Task: estimate the HSE result for the (11-1) surface plane of monoclinic Zn2Si2As3P (C2) (top layer SiAs, then ZnAs, from the bulk band edges).
Answer: E_vac − E_CBM 3.74 eV

Task: estimate the r²SCAN result for the (100) surface plane of monoclinic Cu2Nb8O21 (C2/m) (top layer Nb, then 2 O).
Answer: depth of empty surface states below the conduction band minimum 0.24 eV and mean of the two principal surface stresses (tension positive) 3.0 N/m

Q: What does HSE give for substitutional C on the O site neighboring substitutional La on the Hf site in monoclinic HfO2 (P2_1/c) (remark: the host may rearrange around C_O–La_Hf(+5); C_O–La_Hf(+5) may not be converged; the host may rearrange around C_O(+6); C_O(+6) may not be converged)?
A: The association energy (positive means attraction) for (C_O-La_Hf)⁺⁵ formed from C_O⁺⁶ + La_Hf⁻¹ is 2.05 eV.

Task: estimate the DD-RSH-CAM result for Ta in an interstitial position in rhombohedral YOF (remark: further charges may be stable).
Answer: (+3/+5) thermodynamic transition level above the valence band edge 3.73 eV, (+3/+5) thermodynamic transition level below the conduction band edge 4.80 eV, (+2/+3) thermodynamic transition level above the valence band edge 4.98 eV, (+2/+3) thermodynamic transition level below the conduction band edge 3.56 eV, (+1/+2) thermodynamic transition level above the valence band edge 5.36 eV and (+1/+2) thermodynamic transition level below the conduction band edge 3.18 eV

Q: What does r²SCAN with HSE06 band edges give for substitutional N on the O site in tetragonal RbNbO3 (P4mm) (crystallographic site 2c, frac. coords. [0.5, 0, 0.6])?
A: The number of unpaired electrons in the +2 charge state is 1, the number of unpaired electrons in the +1 charge state is 0.00, the number of unpaired electrons in the 0 charge state is 1 and the number of unpaired electrons in the -1 charge state is 0.00.

Q: What does r²SCAN give for a dilute Y solute in Rh4Si5 (P21/m) (remark: it replaces Rh)?
A: The solution energy at the solubility limit is 2.75 eV and the volume change ΔV is 13.7 Å³ per solute atom.

Task: estimate the HSE result for the (10-10) surface plane of trigonal Ca3Mg2Cu2Sb4 (P-3m1) (top layer half a layer of Ca, then MgCuSb2, from the bulk band edges).
Answer: IP 2.51 eV

Task: estimate the r²SCAN result for the (001) surface plane of orthorhombic SmPdSn (Pnma) (top layer PdSn, then Sm).
Answer: outward displacement of the outermost Sn atoms relative to the slab centre 0.05 Å and outward displacement of the outermost Pd atoms relative to the slab centre -0.31 Å

Q: What does PBE0 give for substitutional Ca on the Ga site neighboring a Ga vacancy defect in monoclinic Ga2O3 (remark: Ca_Ga–v_Ga(+3) can rearrange into a lower defect; the host may rearrange around Ca_Ga–v_Ga(+3); Ca_Ga–v_Ga can rearrange into a lower defect; v_Ga(+2) can rearrange into a lower defect; the host may rearrange around v_Ga(+2); v_Ga can rearrange into a lower defect)?
A: The association energy (positive means attraction) for (Ca_Ga-Vac_Ga)⁺³ formed from Ca_Ga⁺¹ + Vac_Ga⁺² is 1.20 eV.

Q: What does r²SCAN give for the (001) surface plane of orthorhombic YIrAl (Pnma) (top layer Y, then Ir)?
A: The WF is 3.03 eV.

Q: What does r²SCAN+rVV10 give for rhombohedral InSiTe (R-3m)?
A: The E_exf is 16.4 meV Å⁻², the E_exfoliation is 40 meV/atom, the single-layer ionization energy (IE) is 5.42 eV and the monolayer EA is 4.22 eV.

Q: What does r²SCAN+rVV10 give for the (001) surface plane of monoclinic HgAs2 (C2/m) (top layer As, then Hg)?
A: The surface energy per unit area is 0.22 J/m^2.